DFT results

At the r2SCAN shifted to the HSE06 gap + SOC level, Rb2HgPb (space group Cmcm) shows a calculated onset above band gap of 0.18 eV, an onset of direct absorption at 10 per μm of 1.30 eV, a direct absorption at 589 nm of 70 per μm and an efficiency of an ideal solar cell 0.5 μm thick by direct absorption of 16.0 %.